DFT-r2SCAN predicts that the coincidence interface of Rh(111) with two sheets of graphene (matched at 13:16 surface cells, rotated by 13.9°, graphene strained by -1.6% and -1.6%) (remark: not checked against measurements; an idealized interface; its electronic or magnetic state is unsure) has a work of cleavage in Rh, interfacial layer retained at the interface of 4.59 J m⁻².

DFT-r2SCAN gives the coincidence interface of Rh(111) with O-terminated α-quartz SiO2(0001) (matched at 13:4 surface cells, rotated by 13.9°, SiO2 strained by -1.5% and -1.5%) (remark: not checked against measurements; an idealized interface; the bare oxygen-rich face may have a lower form; its electronic or magnetic state is unsure; the clean interface may be only metastable) a work of cleavage in Rh, interfacial layer retained at the interface of 4.72 J m⁻².

RPBE gives the coincidence interface of Rh(111) with Ti-terminated TiN(111) (matched at 16:13 surface cells, rotated by 13.9°, TiN strained by -0.4% and -0.4%) (remark: not checked against measurements; an idealized interface) a work of cleavage in Rh, interfacial layer retained at the interface of 2.64 J m⁻².

r2SCAN+rVV10 predicts that the coincidence interface of Rh(111) with Ti(0001) (matched at 16:13 surface cells, rotated by 13.9°, Ti strained by 1.6% and 1.6%) (remark: not checked against measurements; an idealized interface) has a work of cleavage in Rh, interfacial layer retained at the interface of 4.00 J m⁻².

DFT-r2SCAN predicts that the coincidence interface of Rh(111) with N-terminated WC-type TaN(0001) (matched at 16:13 surface cells, rotated by 13.9°, TaN strained by 1.5% and 1.5%) (remark: not checked against measurements; an idealized interface) has a work of cleavage in Rh, interfacial layer retained at the interface of 4.37 J m⁻².